Computed values

Q: What does r2SCAN+rVV10 give for the reaction [C4H10O3P]H* + HfI4 → [C4H10O3P]HfI3* + HI at a full inhibitor layer of butylphosphonic acid (bound by BuPO3H2 → PC4H10O3* + ½ H2; 5.4 per nm²) on bare W(110) (1.48 nm² cell) (remark: not checked against measurements; from a constrained structure, not a true saddle)?
A: The ETS relative to the separated reactants is 3.77 eV and the activation barrier relative to the adsorbed state is 4.38 eV.

Task: estimate the r2SCAN+rVV10 result for the reaction Ru(chd)(CO)3 → Ru(chd)(CO)2* + CO (Ru(chd)(CO)3 = tricarbonyl(1,3-cyclohexadiene)ruthenium) at a full inhibitor layer of bis(dimethylamino)dimethylsilane (bound by SiMe2(NMe2)2 + H* → SiC4H12N* + C2H7N; 2.1 per nm²), less one molecule per cell, on amorphous SiO2 with 4.1 OH per nm² (1.45 nm² cell) (remark: not checked against measurements; one patch of a glass that a learned potential made; the reference layer relaxed to a lower form; the slab has a lower form).
Answer: ETS relative to the separated reactants 0.97 eV, activation barrier relative to the adsorbed state 1.68 eV, transition-state destabilization by the inhibitor (positive if raised), inhibited minus uninhibited surface at their respective best sites 0.09 eV, E(adsorbed products) − E(separated reactants) 0.68 eV and E(separated products) − E(separated reactants) 0.95 eV

Q: What does r2SCAN on r2SCAN+rVV10 geometries give for the reaction Si-O + H2O → Si-OH + H-O of one molecule with one Si-O bond in FSG (SiOF) with 7 at.% F (modeled as Si36F8O68) (minimum over the sampled bonds of this type) (remark: barely checked against measurements; the glass is a bond-switching model; probably about 0.2 eV too low, to judge by coupled cluster on molecules)?
A: The reaction barrier measured from the free molecule and the empty glass is 0.65 eV.

Task: estimate the r2SCAN+rVV10 result for the reaction [C4H9S]* + HfCpCl3 → Cl* + [C4H9S]Hf(C5H5)Cl2 (HfCpCl3 = trichloro(cyclopentadienyl)hafnium) at a full inhibitor layer of butanethiol (bound by BuSH → C4H9S* + ½ H2; 6.1 per nm²), less one molecule per cell, on bare Cu(111) surface (A = 1.48 nm² per cell) (remark: not checked against measurements; from a constrained structure, not a true saddle; the top may be a constrained point on the way into the layer).
Answer: ETS relative to the separated reactants 1.22 eV and activation barrier relative to the adsorbed state 1.80 eV

Task: estimate the ωB97M-V//r2SCAN+rVV10 result for the reaction [C4H10N]* + MoO2Cl2 → Cl* + [C4H10N]MoO2Cl* at a full inhibitor layer of butylamine (bound by BuNH2 + OH* → C4H10N* + H2O; 3.6 per nm²), less one molecule per cell, on a-Al2O3 with an OH site density of 7.2 sites/nm² (A = 1.11 nm² per cell) (remark: not checked against measurements; an unconfirmed saddle; one patch of a glass that a learned potential made; other bonds change too; the slab has a lower form).
Answer: ETS relative to the separated reactants 0.02 eV and activation barrier relative to the adsorbed state 1.33 eV

Task: estimate the rev-vdW-DF2//r2SCAN+rVV10 result for the reaction N-H* + HfCpCl3 → N-Hf(C5H5)Cl2* + HCl (HfCpCl3 = trichloro(cyclopentadienyl)hafnium) at a full inhibitor layer of acetylacetone (enol) (bound by Hacac + NH2* → C5H7O2* + NH3; 3.4 per nm²), less one molecule per cell, on NH2/NH-terminated amorphous Si3N4 (4.3 NH2/nm², 4.3 NH/nm²) (A = 1.16 nm² per cell) (remark: not checked against measurements; from a constrained structure, not a true saddle; its edge-sharing tetrahedra may be unusually reactive; one patch of a glass that a learned potential made; the slab has a lower form).
Answer: ETS relative to the separated reactants 1.40 eV, activation barrier relative to the adsorbed state 2.32 eV and transition-state destabilization by the inhibitor (positive if raised), inhibited minus uninhibited surface at their respective best sites 1.89 eV

Task: estimate the HSE06-D3(BJ)//r2SCAN+rVV10 result for the reaction O-H* + HfCl4 → O-HfCl3* + HCl at a full inhibitor layer of ethanol (bound by EtOH + OH* → C2H5O* + H2O; 4.1 per nm²), less one molecule per cell, on amorphous TiO2 with 4.1 OH per nm² (1.46 nm² cell) (remark: not checked against measurements; from a constrained structure, not a true saddle; one patch of a glass that a learned potential made; the products lie above the transition state).
Answer: ETS relative to the separated reactants -1.34 eV and transition-state destabilization by the inhibitor (positive if raised), inhibited minus uninhibited surface at their respective best sites 0.33 eV

Q: What does RPBE//r2SCAN+rVV10 give for the reaction H2 → H* + H* (dissociative adsorption) on bare TiN(100) (1.16 nm² cell) (remark: r2SCAN+rVV10 missed its lab check on barriers)?
A: The ETS relative to separated reactants is 1.02 eV and the activation energy of the reverse reaction is 0.06 eV.